First-principles data

Calculations on LiAl3Ti2O9 [P-3] with PBEsol yield a weighted surface energy of the Wulff shape of 0.74 J/m^2, a percentage area of the main crystallographic form in the equilibrium habit of 64 %, a Wulff shape flatness of 3.68, a particle elongation (Gibbs–Wulff construction) of 1, a sphericity of the equilibrium crystal shape of 0.70 and an energy of formation of a 5 nm nanocrystal of -2.917 eV per atom.
Calculations on high-temperature tetragonal niobium oxide phosphate with PBEsol yield a weighted surface energy of the Wulff shape of 0.67 J/m^2, a percentage area of the main crystallographic form in the equilibrium habit of 60 %, a Wulff shape flatness of 3.52, a particle elongation (Gibbs–Wulff construction) of 1 and an energy of formation of a 5 nm nanocrystal of -2.449 eV per atom.
Calculations on Cd2GeO4 [Fddd] with r2SCAN yield a weighted surface energy of the Wulff shape of 0.79 J/m^2, a percentage area of the main crystallographic form in the equilibrium habit of 71 %, a Wulff shape flatness of 1.24, a particle elongation (Gibbs–Wulff construction) of 1.06, a sphericity of the equilibrium crystal shape of 0.89 and an energy of formation of a 5 nm nanocrystal of -1.473 eV per atom.